Simulation summary

DFT-r2SCAN gives a neutral chromium-site vacancy in C15 Cr2Nb (Fd-3m) (24-atom cell) (remark: doubtful) an electronic DOS in a window of about ±0.4 eV centered on the Fermi energy of 0.914 states/eV per atom.
PET-OMAD-S+D3(BJ) (machine-learned potential) gives CdI2-type MgI2 (P-3m1) a bulk modulus K of 22 GPa.
PET-OMat-S (machine-learned potential) predicts that Cu substituting for Ti (site 1 of 2) in HfZrTi2S8 (Pm) (1 in 4) has a substitution energy E_sub of 4.76 eV.
DFT-PBEsol gives ThGe2 (Cmmm) a ΔEf of -0.67 eV atom⁻¹.